SiO₂(101) (α-cristobalite, 4.9 single silanols/nm²), band of the antisymmetric C-H stretch of CH3 bonded to Hf (2 modes per cell) at the reacting site after the step O-H* + Hf(MeCp)2Me(OMe) → O-Hf(MeCp)Me(OMe)* + MeCpH, 1.6 nm² surface cell; rev-vdW-DF2 (remark: such values missed their lab check in r2SCAN+rVV10; the product may have lower forms); harmonic vibrational frequency (intensity-weighted average) 2985 cm-1